Simulation summary

When Cd at the Ag position (8-fold site) in Ag2ZnAlF7 (silver zinc aluminum fluoride) [Imma, no. 74] (1 out of 8) is calculated with r²SCAN+D3(BJ)-ATM, the substitution energy E_sub is -0.4 eV.
We ran PBEsol on S substituting for P in SrRhPF [P4/nmm] (1 in 8) and found that its substitution energy E_sub is 0.1 eV.
When Sn substituting for Al (next to 9 Al and 3 Cr) in Cr5Al8 [R3m] (1 in 16) is calculated with r2SCAN (remark: doubtful: it includes the strain energy of another functional's geometry), the substitution energy E_sub is 2.1 eV.
We ran LDA on As at the S position (site 3 of 4) in W2MoVS8 (tungsten molybdenum vanadium sulfide) [Imm2, no. 44] (1 out of 16) (remark: doubtful: it includes the strain energy of another functional's geometry) and found that its substitution energy E_sub is 2.3 eV.
We ran r2SCAN on Au at the Ag position in Pd2AgSe4 (palladium silver selenide) [I4_1/amd, no. 141] (1 out of 4) and found that its substitution energy E_sub is 0.2 eV.
When Ta at the Mo position in Zn2Mo3O8 (zinc molybdenum oxide) [P6_3mc, no. 186] (1 out of 6) is calculated with r2SCAN (remark: doubtful: it includes the strain energy of another functional's geometry), the substitution energy E_sub is -1.7 eV.
We ran PBEsol on Sc substituting for Zr in Zr2AgS4 [I41/amd] (1 in 8) and found that its substitution energy E_sub is -0.8 eV.
We ran r²SCAN+SOC on Ge substituting for In in Mg2NbRh4In [P4/mmm] (1 in 4) (remark: doubtful: it includes the strain energy of another functional's geometry) and found that its substitution energy E_sub is 0.2 eV.